Calculated properties

fivefold-coordinated site on the α-AlF3 (01-12) surface, reaction Al* + 3 F* + 2 H(Me2amd)(g) → Al vacancy + AlF(Me2amd)2(g) + 2 HF(g) (Me2amd = N,N'-dimethylacetamidinate) at a top Al atom (originally bonded to 5 F), 1.92 nm² surface cell / RPBE//r2SCAN+rVV10 (remark: r2SCAN+rVV10 missed its lab check on which materials etch) / overall energy of reaction per atom etched 3.77 eV
amorphous Al2O3 with 7.2 F/nm², reaction Al* + 3 F* + 2 Ga(NMe2)3(g) → Al vacancy + AlF(NMe2)2(g) + 2 GaF(NMe2)2(g) at a top Al atom (originally bonded to 2 O and 2 F), 1.11 nm² surface cell / rev-vdW-DF2//r2SCAN+rVV10 (remark: r2SCAN+rVV10 missed its lab check on which materials etch; one patch of a glass that a learned potential made; the surface is metastable, as it has a lower form) / overall energy of reaction per atom etched 3.29 eV
β-ZrF4(100) with one added ZrF4 unit, reaction Zr* + 4 F* + 2 Zn(C2H5)2(g) → ZrF2(C2H5)2(g) + 2 ZnF(C2H5)(g) at the added Zr atom (originally bonded to 6 F), 1.54 nm² cell / ωB97M-V//r2SCAN+rVV10 (remark: r2SCAN+rVV10 missed its lab check on which materials etch) / overall energy of reaction per atom etched 4.45 eV